T-phase (P42/nmc) Hf0.5Zr0.5O2 (101) film with 6 layers of metal ions and vacuum on both sides, indexed on a 3.6 × 3.6 × 5.2 Å cell, Hf and Zr in alternate planes, with 2 H2O taken up on each face, doped with 1 Ge for Hf per 45 Å² cell, dopants in the second cation layer at the face with the higher vacuum level before doping
functional: r²SCAN on r²SCAN+rVV10 geometries
remark: the same calculation in r2SCAN+rVV10 missed its lab check
segregation energy from the film's middle (negative if favorable): -0.281 eV per Ge